Relaxed structures from a DFT study of O on C's site at the Si core of the 90° Shockley partial in SiC (F-43m)

They can include metastable forms and reference structures, such as a clean host or a free molecule. Learned potentials proposed many of the starting structures, and made any amorphous part.

The defect in the dipole's cell (C287OSi288, charge +2), relaxed in r2SCAN:
576
Lattice="15.0888 -15.1411 0.0158 16.9147 15.1411 -0.0209 0 0 12.3218" pbc="T T T"
Si 13.837 -9.784 0.008
C 8.438 -7.891 0.016
Si 15.608 -7.257 0.005
C 15.639 -5.361 0.006
C 20.926 -5.382 0.006
Si 22.699 -4.786 0.022
Si 6.589 -4.706 0.005
Si 17.433 -4.735 0.004
C 22.75 -2.901 0.024
C 27.845 -2.915 0.007
C 6.519 -2.811 0.002
C 12.161 -2.803 0.014
C 17.532 -2.844 0.002
Si 2.873 -2.195 0.01
Si 14.029 -2.191 0.019
C 2.621 -0.308 0.03
C 14.252 -0.299 0.025
Si 0.812 0.322 0.003
Si 16.1 0.338 -0.003
Si 6.057 0.364 0.016
C 16.279 2.22 -0.001
C 27.269 2.156 0.005
Si 18.089 2.85 -0.006
Si 29.045 2.825 -0.007
C 18.155 4.737 0.001
C 23.548 4.678 0.028
C 12.869 4.778 0.004
Si 25.35 5.319 0.003
Si 14.636 5.393 0
Si 19.953 5.356 0.004
C 9.341 7.243 -0.003
C 14.637 7.263 0.005
C 19.966 7.254 0.002
Si 11.105 7.859 0.019
Si 16.403 7.895 -0.001
Si 21.753 7.883 0.005
C 11.081 9.718 0.047
C 16.364 9.779 -0.004
C 21.727 9.786 -0.005
Si 12.827 10.359 0.005
Si 18.127 10.412 -0.008
C 18.032 12.3 -0.016
Si 14.471 12.909 -0.018
Si 10.911 0.542 0.11
Si 23.546 2.751 0.065
Si 24.522 -2.323 0.17
C 25.056 -0.5 0.605
Si 8.828 0.491 1.174
C 26.59 -0.493 1.316
C 13.055 -12.936 1.546
Si 14.816 -12.297 1.549
C 14.739 -10.406 1.548
C 20.035 -10.37 1.531
Si 16.507 -9.772 1.547
C 11.128 -7.894 1.546
C 16.49 -7.883 1.545
C 21.777 -7.884 1.538
Si 12.928 -7.271 1.548
Si 18.262 -7.252 1.544
C 12.96 -5.355 1.547
C 18.289 -5.369 1.544
C 7.529 -5.32 1.546
Si 20.067 -4.754 1.546
Si 9.33 -4.742 1.51
Si 14.774 -4.735 1.546
C 20.146 -2.87 1.54
C 9.354 -2.792 1.452
C 14.87 -2.835 1.548
Si 11.2 -2.497 1.524
Si 16.7 -2.204 1.54
C 22.169 -0.383 1.489
C 16.928 -0.315 1.528
Si 18.766 0.315 1.499
Si 30.175 0.311 1.51
C 3.267 2.229 1.533
C 18.96 2.201 1.529
C 8.467 2.302 1.462
C 13.663 2.269 1.541
Si 20.799 2.804 1.533
Si 4.987 2.903 1.516
Si 15.452 2.884 1.541
Si 10.202 2.964 1.524
C 20.846 4.708 1.543
C 26.243 4.661 1.539
C 10.224 4.799 1.538
C 15.502 4.755 1.542
Si 6.698 5.402 1.507
Si 11.992 5.395 1.545
Si 17.284 5.38 1.541
C 22.661 7.244 1.549
C 17.293 7.266 1.541
Si 13.75 7.882 1.547
Si 19.073 7.895 1.54
C 13.714 9.754 1.549
C 19.042 9.79 1.536
Si 15.463 10.4 1.536
Si 20.818 10.43 1.534
C 15.372 12.283 1.523
Si 17.109 12.932 1.523
C 16.891 14.823 1.517
Si 11.131 -9.817 1.551
Si 7.534 -7.257 1.558
Si 23.546 -7.291 1.55
C 23.541 -5.445 1.559
Si 25.291 -4.835 1.625
C 3.827 -2.814 1.555
Si 21.924 -2.273 1.554
Si 26.964 -2.328 1.555
Si 5.605 -2.147 1.564
C 5.346 -0.261 1.607
O 11.849 -0.017 1.602
Si 3.48 0.345 1.561
Si 13.58 0.434 1.565
Si 26.27 2.72 1.551
Si 22.653 5.321 1.567
C 11.99 7.249 1.557
C 25.261 -2.994 1.715
C 24.384 2.105 1.656
Si 23.92 0.23 1.869
C 9.155 -0.307 2.872
Si 8.577 -2.132 3.04
C 29.28 -0.335 3.01
Si 21.341 0.268 3.019
Si 27.402 0.263 2.963
Si 7.586 2.945 3.014
C 7.586 4.796 3.04
C 15.719 -12.925 3.088
Si 17.467 -12.285 3.092
C 12.051 -10.425 3.089
C 17.397 -10.401 3.086
Si 13.834 -9.788 3.088
Si 19.15 -9.761 3.081
C 8.438 -7.893 3.096
C 13.821 -7.887 3.087
C 19.132 -7.889 3.083
Si 10.231 -7.258 3.087
Si 15.608 -7.259 3.085
Si 20.895 -7.274 3.08
C 15.64 -5.364 3.084
C 20.902 -5.418 3.085
C 10.246 -5.32 3.072
Si 22.669 -4.845 3.092
Si 6.643 -4.651 3.097
Si 12.068 -4.745 3.089
Si 17.432 -4.736 3.083
C 22.673 -3.02 3.09
C 27.848 -2.901 3.102
C 12.129 -2.778 3.078
C 17.529 -2.846 3.081
C 6.65 -2.671 3.088
Si 2.867 -2.197 3.088
Si 14.02 -2.185 3.075
Si 19.326 -2.224 3.078
C 2.631 -0.306 3.086
C 14.253 -0.295 3.097
C 19.542 -0.335 3.057
Si 0.824 0.324 3.07
Si 16.112 0.339 3.082
Si 10.851 0.404 3.147
C 11.029 2.246 3.056
C 16.286 2.221 3.078
C 21.658 2.155 3.096
C 27.245 2.161 3.065
C 5.837 2.342 3.067
Si 18.096 2.848 3.074
Si 29.034 2.814 3.06
Si 12.807 2.886 3.089
C 12.85 4.749 3.085
C 18.161 4.739 3.078
C 23.545 4.677 3.129
Si 25.35 5.316 3.087
Si 9.343 5.406 3.074
Si 14.626 5.378 3.085
Si 19.96 5.359 3.083
C 9.34 7.254 3.083
C 14.631 7.252 3.086
C 19.977 7.265 3.08
Si 11.108 7.854 3.103
Si 16.399 7.89 3.081
Si 21.769 7.9 3.086
C 11.09 9.703 3.13
C 16.361 9.774 3.077
C 21.761 9.828 3.075
Si 12.827 10.363 3.095
Si 18.124 10.409 3.074
C 18.028 12.298 3.064
Si 14.465 12.918 3.056
Si 6.025 0.494 3.202
Si 23.534 2.753 3.186
Si 24.355 -2.348 3.268
C 23.841 -0.514 3.732
Si 8.133 0.501 4.251
C 22.301 -0.503 4.405
C 26.733 -0.381 4.548
C 8.452 2.312 4.545
C 13.041 -12.939 4.622
Si 14.81 -12.302 4.627
C 14.735 -10.409 4.629
C 20.033 -10.366 4.629
Si 11.15 -9.791 4.63
Si 16.504 -9.774 4.627
C 11.138 -7.878 4.624
C 16.487 -7.885 4.626
C 21.779 -7.883 4.62
Si 12.931 -7.256 4.625
Si 18.258 -7.255 4.623
Si 23.547 -7.281 4.638
Si 7.54 -7.243 4.638
C 18.283 -5.375 4.624
C 23.543 -5.429 4.645
C 7.546 -5.306 4.633
C 12.964 -5.344 4.622
Si 20.06 -4.767 4.623
Si 9.354 -4.68 4.631
Si 14.772 -4.726 4.621
C 20.131 -2.893 4.622
C 3.811 -2.831 4.622
C 14.864 -2.83 4.614
C 9.397 -2.743 4.623
Si 21.905 -2.329 4.612
Si 26.959 -2.271 4.632
Si 16.693 -2.201 4.618
Si 5.573 -2.146 4.63
C 16.924 -0.315 4.617
Si 3.425 0.338 4.642
Si 18.742 0.319 4.601
Si 30.154 0.309 4.57
C 3.261 2.23 4.62
C 13.642 2.231 4.623
C 18.948 2.207 4.617
Si 20.779 2.82 4.621
Si 26.341 2.802 4.637
Si 4.983 2.909 4.619
Si 10.198 2.917 4.609
Si 15.434 2.86 4.622
C 15.496 4.742 4.622
C 20.84 4.72 4.627
C 26.279 4.707 4.622
C 10.221 4.771 4.608
Si 22.648 5.336 4.649
Si 6.7 5.4 4.593
Si 11.988 5.384 4.63
Si 17.28 5.372 4.62
C 11.988 7.242 4.639
C 17.291 7.259 4.62
C 22.663 7.256 4.63
Si 13.749 7.876 4.628
Si 19.071 7.889 4.62
C 13.717 9.746 4.628
C 19.038 9.782 4.613
Si 15.463 10.401 4.616
Si 20.813 10.421 4.615
C 15.371 12.289 4.602
Si 17.111 12.934 4.601
C 16.893 14.825 4.583
Si 25.3 -4.824 4.684
C 25.276 -2.973 4.74
Si 11.269 -2.155 4.662
C 5.182 -0.281 4.673
C 11.592 -0.269 4.681
Si 13.445 0.359 4.66
C 24.558 2.14 4.741
Si 24.988 0.257 4.954
C 7.839 -0.289 5.956
Si 21.512 0.26 6.048
Si 8.311 -2.144 6.101
C 19.625 -0.338 6.102
C 29.362 -0.339 6.126
Si 27.568 0.262 6.081
C 21.69 2.157 6.138
C 5.881 2.255 6.143
Si 7.591 2.933 6.102
C 7.584 4.786 6.126
Si 9.346 5.392 6.149
C 18.033 12.3 6.145
Si 14.471 12.909 6.143
C 15.713 -12.925 6.169
Si 17.461 -12.284 6.171
C 12.055 -10.416 6.171
C 17.397 -10.396 6.168
Si 13.836 -9.78 6.17
Si 19.149 -9.743 6.162
C 8.442 -7.885 6.177
C 13.82 -7.878 6.167
C 19.137 -7.869 6.163
Si 15.606 -7.252 6.166
Si 20.906 -7.255 6.161
Si 10.238 -7.25 6.166
C 15.636 -5.356 6.165
C 20.925 -5.382 6.167
C 10.268 -5.332 6.152
Si 22.699 -4.786 6.184
Si 6.595 -4.7 6.174
Si 12.08 -4.716 6.166
Si 17.429 -4.732 6.164
C 22.749 -2.901 6.185
C 27.845 -2.915 6.168
C 6.525 -2.807 6.166
C 12.184 -2.818 6.157
C 17.526 -2.841 6.16
Si 2.875 -2.195 6.171
Si 14.026 -2.191 6.164
Si 19.333 -2.22 6.152
C 2.626 -0.307 6.189
C 14.291 -0.308 6.165
Si 0.814 0.323 6.163
Si 16.095 0.331 6.155
Si 6.056 0.363 6.176
C 16.28 2.216 6.16
C 27.27 2.157 6.166
C 11.08 2.35 6.153
Si 18.085 2.848 6.157
Si 23.546 2.753 6.226
Si 29.046 2.826 6.154
Si 12.832 2.912 6.166
C 18.155 4.736 6.162
C 23.549 4.68 6.189
C 12.871 4.771 6.167
Si 25.351 5.324 6.166
Si 14.634 5.388 6.165
Si 19.953 5.356 6.166
C 9.341 7.242 6.158
C 14.638 7.26 6.167
C 19.967 7.254 6.163
Si 11.105 7.858 6.181
Si 16.403 7.893 6.161
Si 21.755 7.885 6.168
C 11.081 9.718 6.209
C 16.364 9.778 6.157
C 21.731 9.789 6.157
Si 12.827 10.359 6.167
Si 18.128 10.412 6.154
Si 24.521 -2.323 6.331
Si 10.918 0.512 6.308
C 25.055 -0.5 6.767
Si 8.817 0.505 7.327
C 26.589 -0.493 7.477
C 9.407 -2.735 7.61
C 8.455 2.316 7.626
C 13.056 -12.935 7.707
Si 14.817 -12.295 7.71
C 14.739 -10.403 7.709
C 20.034 -10.368 7.691
Si 11.131 -9.81 7.712
Si 16.507 -9.77 7.708
C 11.129 -7.888 7.708
C 16.489 -7.88 7.706
C 21.777 -7.884 7.698
Si 12.926 -7.255 7.709
Si 23.546 -7.291 7.711
Si 7.542 -7.237 7.72
Si 18.261 -7.25 7.705
C 18.287 -5.366 7.705
C 23.541 -5.445 7.72
C 7.548 -5.3 7.708
C 12.96 -5.347 7.709
Si 20.065 -4.753 7.706
Si 9.36 -4.668 7.67
Si 14.767 -4.726 7.708
C 20.142 -2.869 7.701
C 3.827 -2.813 7.715
C 14.867 -2.83 7.71
Si 21.921 -2.272 7.715
Si 26.964 -2.328 7.716
Si 16.691 -2.2 7.701
Si 5.607 -2.146 7.728
Si 11.327 -2.15 7.689
C 22.166 -0.382 7.65
C 16.93 -0.314 7.689
Si 3.483 0.345 7.723
Si 13.504 0.338 7.722
Si 18.761 0.314 7.66
Si 30.176 0.312 7.671
C 3.266 2.229 7.693
C 13.652 2.225 7.703
C 18.961 2.201 7.69
Si 26.27 2.723 7.712
Si 20.798 2.805 7.694
Si 4.985 2.905 7.677
Si 15.432 2.859 7.702
Si 10.203 2.952 7.686
C 15.498 4.742 7.704
C 20.847 4.71 7.704
C 26.244 4.664 7.7
C 10.224 4.796 7.7
Si 22.655 5.326 7.728
Si 6.698 5.403 7.667
Si 11.992 5.39 7.706
Si 17.279 5.374 7.702
C 11.99 7.248 7.718
C 17.292 7.262 7.702
C 22.667 7.251 7.71
Si 13.749 7.88 7.708
Si 19.072 7.893 7.701
C 13.714 9.753 7.709
C 19.041 9.789 7.696
Si 15.463 10.399 7.697
Si 20.819 10.43 7.695
C 15.372 12.283 7.684
Si 17.11 12.932 7.683
C 16.893 14.823 7.678
Si 25.291 -4.835 7.786
C 5.347 -0.258 7.771
C 11.761 -0.298 7.755
C 24.384 2.106 7.817
C 25.261 -2.994 7.876
Si 23.918 0.231 8.03
C 9.101 -0.282 9.056
Si 27.402 0.263 9.123
C 15.719 -12.925 9.249
C 12.052 -10.424 9.248
C 17.397 -10.401 9.247
Si 13.834 -9.784 9.248
Si 19.151 -9.76 9.241
C 13.821 -7.883 9.247
C 19.131 -7.888 9.243
Si 15.606 -7.254 9.247
Si 20.895 -7.274 9.241
Si 10.233 -7.241 9.243
C 15.638 -5.359 9.248
C 20.901 -5.417 9.246
C 10.253 -5.306 9.232
Si 12.07 -4.705 9.245
Si 17.429 -4.733 9.245
C 17.524 -2.844 9.244
Si 2.865 -2.197 9.248
Si 19.322 -2.222 9.24
Si 8.589 -2.109 9.178
C 2.632 -0.306 9.247
C 19.539 -0.334 9.22
C 29.28 -0.335 9.171
Si 0.825 0.324 9.231
Si 16.106 0.332 9.247
Si 21.339 0.269 9.18
C 11.023 2.238 9.223
C 16.287 2.216 9.239
C 27.245 2.162 9.225
C 5.829 2.349 9.229
Si 18.092 2.846 9.234
Si 29.035 2.815 9.22
Si 12.796 2.867 9.233
Si 7.58 2.95 9.174
C 12.849 4.741 9.244
C 18.161 4.738 9.239
C 7.584 4.801 9.203
Si 25.352 5.321 9.247
Si 9.343 5.405 9.233
Si 14.623 5.372 9.242
Si 19.959 5.359 9.243
C 14.63 7.249 9.246
C 9.34 7.254 9.243
C 19.977 7.265 9.241
Si 16.398 7.888 9.241
Si 21.77 7.902 9.245
C 16.36 9.773 9.237
C 21.762 9.828 9.236
Si 18.123 10.408 9.234
C 18.027 12.297 9.224
Si 14.465 12.918 9.216
Si 17.467 -12.285 9.252
C 8.441 -7.887 9.256
Si 22.668 -4.845 9.253
Si 6.647 -4.644 9.252
C 22.672 -3.02 9.25
C 27.848 -2.901 9.263
C 12.153 -2.799 9.263
C 6.647 -2.671 9.251
Si 14.016 -2.185 9.253
C 14.293 -0.302 9.277
Si 10.864 0.355 9.257
C 21.658 2.156 9.257
Si 23.535 2.754 9.347
C 23.546 4.679 9.289
Si 11.108 7.854 9.262
C 11.09 9.703 9.29
Si 12.827 10.363 9.255
Si 24.355 -2.348 9.428
Si 6.016 0.501 9.373
C 23.841 -0.514 9.893
Si 8.111 0.513 10.406
C 22.301 -0.503 10.566
C 26.733 -0.381 10.708
Si 30.154 0.309 10.73
C 8.448 2.32 10.71
Si 10.196 2.915 10.748
C 16.893 14.825 10.744
C 13.041 -12.939 10.782
Si 14.81 -12.302 10.788
C 14.736 -10.409 10.789
C 20.033 -10.365 10.791
Si 11.15 -9.791 10.789
Si 16.504 -9.775 10.787
C 11.139 -7.879 10.782
C 16.487 -7.885 10.787
C 21.779 -7.882 10.782
Si 12.932 -7.258 10.786
Si 18.259 -7.255 10.784
Si 23.547 -7.281 10.798
Si 7.54 -7.243 10.796
C 18.283 -5.375 10.785
C 23.543 -5.428 10.806
C 7.546 -5.307 10.793
C 12.965 -5.346 10.782
Si 20.06 -4.768 10.784
Si 25.3 -4.824 10.844
Si 9.353 -4.679 10.778
Si 14.773 -4.726 10.788
C 20.131 -2.893 10.782
C 3.807 -2.832 10.782
C 14.864 -2.829 10.797
C 9.394 -2.742 10.78
Si 21.905 -2.329 10.773
Si 26.959 -2.271 10.792
Si 11.265 -2.156 10.802
Si 16.693 -2.201 10.786
Si 5.568 -2.149 10.783
C 5.176 -0.284 10.843
C 16.924 -0.315 10.788
Si 3.423 0.336 10.807
Si 18.742 0.319 10.767
Si 13.445 0.36 10.802
C 3.26 2.229 10.783
C 13.642 2.232 10.781
C 18.948 2.207 10.778
Si 20.779 2.819 10.782
Si 26.341 2.801 10.797
Si 4.981 2.911 10.78
Si 15.433 2.86 10.775
C 15.495 4.741 10.782
C 20.84 4.72 10.788
C 26.279 4.707 10.782
C 10.22 4.771 10.771
Si 22.648 5.336 10.809
Si 6.7 5.401 10.754
Si 11.986 5.384 10.783
Si 17.28 5.372 10.779
C 11.988 7.242 10.799
C 17.29 7.259 10.781
C 22.663 7.256 10.791
Si 13.749 7.875 10.787
Si 19.07 7.888 10.78
C 13.716 9.746 10.788
C 19.036 9.781 10.774
Si 15.463 10.4 10.776
Si 20.811 10.42 10.772
C 15.37 12.288 10.762
Si 17.11 12.933 10.762
C 25.276 -2.973 10.9
C 11.584 -0.27 10.889
C 24.558 2.14 10.902
Si 24.988 0.257 11.114
C 7.856 -0.289 12.128
Si 8.293 -2.153 12.23
Si 21.515 0.259 12.209
Si 27.568 0.261 12.242
C 15.713 -12.926 12.331
Si 17.46 -12.284 12.332
C 12.055 -10.418 12.331
C 17.396 -10.397 12.329
Si 19.149 -9.743 12.324
C 13.821 -7.883 12.327
C 19.137 -7.87 12.325
Si 10.235 -7.267 12.322
Si 20.907 -7.255 12.323
C 10.26 -5.346 12.311
Si 12.077 -4.759 12.32
Si 19.337 -2.221 12.314
C 19.629 -0.338 12.265
C 29.362 -0.339 12.286
C 21.69 2.156 12.299
C 5.883 2.254 12.305
C 11.085 2.353 12.315
Si 7.592 2.934 12.26
Si 12.838 2.928 12.309
C 7.584 4.786 12.29
Si 9.344 5.394 12.307
